{"compound": "SrGe(BO3)2", "space_group": "R-3", "method": "r²SCAN", "size of the Ge NMR quadrupolar coupling CQ [MHz]": 3.51, "highest pure quadrupole resonance frequency of germanium [MHz]": 0.584, "EFG tensor eigenvalue Vzz for B [×10²¹ V/m²]": 2.80, "B-site field-gradient asymmetry parameter": 0.00, "size of the B NMR quadrupolar coupling CQ [MHz]": 2.75, "highest pure quadrupole resonance frequency of boron [MHz]": 1.38}
{"compound": "AlZn2PdY4", "space_group": "R-3m", "method": "r²SCAN", "size of the Zn NMR quadrupolar coupling CQ [MHz]": 1.14, "highest pure quadrupole resonance frequency of zinc [MHz]": 0.341, "EFG tensor eigenvalue Vzz for Al [×10²¹ V/m²]": -0.55, "Al-site field-gradient asymmetry parameter": 0.00, "size of the Al NMR quadrupolar coupling CQ [MHz]": 1.96, "highest pure quadrupole resonance frequency of aluminum [MHz]": 0.588}
{"compound": "Pd2V3Ti3", "space_group": "R32", "method": "r²SCAN", "size of the V NMR quadrupolar coupling CQ [MHz]": 5.48, "highest pure quadrupole resonance frequency of vanadium [MHz]": 1.17, "EFG tensor eigenvalue Vzz for Pd [×10²¹ V/m²]": 0.76, "Pd-site field-gradient asymmetry parameter": 0.00, "size of the Pd NMR quadrupolar coupling CQ [MHz]": 12.2, "highest pure quadrupole resonance frequency of palladium [MHz]": 3.65}
{"compound": "BiCoLa4Sb", "space_group": "Cmcm", "method": "r2SCAN+rVV10", "size of the Bi NMR quadrupolar coupling CQ [MHz]": 50.5, "highest pure quadrupole resonance frequency of bismuth [MHz]": 8.41, "EFG tensor eigenvalue Vzz for Sb [×10²¹ V/m²]": -2.82, "Sb-site field-gradient asymmetry parameter": 0.11, "size of the Sb NMR quadrupolar coupling CQ [MHz]": 37.0, "highest pure quadrupole resonance frequency of antimony [MHz]": 11.1}
{"compound": "CoBaF4", "space_group": "I4/mcm", "method": "r2SCAN+U", "size of the Co NMR quadrupolar coupling CQ [MHz]": 57.0, "highest pure quadrupole resonance frequency of cobalt [MHz]": 11.2, "EFG tensor eigenvalue Vzz for F [×10²¹ V/m²]": 5.90, "F-site field-gradient asymmetry parameter": 0.32}
{"compound": "K2Na3InCl6", "space_group": "C2/m", "method": "r2SCAN+rVV10", "size of the In NMR quadrupolar coupling CQ [MHz]": 34.7, "highest pure quadrupole resonance frequency of indium [MHz]": 5.71}
{"compound": "Cs2Ni(SO4)2·6H2O", "space_group": "P21/c", "method": "r2SCAN+U", "size of the Ni NMR quadrupolar coupling CQ [MHz]": 9.09, "highest pure quadrupole resonance frequency of nickel [MHz]": 4.85, "EFG tensor eigenvalue Vzz for S [×10²¹ V/m²]": -0.61, "S-site field-gradient asymmetry parameter": 0.91, "size of the S NMR quadrupolar coupling CQ [MHz]": 1.03, "highest pure quadrupole resonance frequency of sulfur [MHz]": 0.581}
{"compound": "C13H13NO2S", "space_group": "P21", "method": "r2SCAN+rVV10", "size of the S NMR quadrupolar coupling CQ [MHz]": 26.3, "highest pure quadrupole resonance frequency of sulfur [MHz]": 13.6}